DFT results

## [VOF2(H2O)3]⁺ + H⁺ + e⁻ = [VF2(OH)(H2O)3]⁺ (aqueous)
ωB97M-V/C-PCM//B3LYP-D4 with no outer waters results
remark: the same calculation in ωB97M-V/SMD missed its lab check
standard reduction potential on the SHE scale: 1.25 V